DFT results

Formula & Case & Method & Remark & s-orbital spin population in the atom's PAW sphere [electrons] \\
\hline
low-density amorphous InGaZnO$_{4}$ (5.24 g/cm³) & H atom (neighbours Ga at 1.65 Å (which has 3 O), Zn at 1.94 Å (3 O); nearest O at 2.58 and 2.74 Å) at an O vacancy holding one H (charge 0; as H on metal; the missing O was bonded to 1 In, 1 Ga and 1 Zn; nearest metals Ga at 1.9 Å, Zn at 2.3 Å, In at 2.3 Å, Zn at 2.7 Å and In at 3.2 Å) & LAK on r²SCAN geometries & a learned potential made the glass; it may ionize in a larger cell; this form is never the stable one in HSE06 & 0.011 \\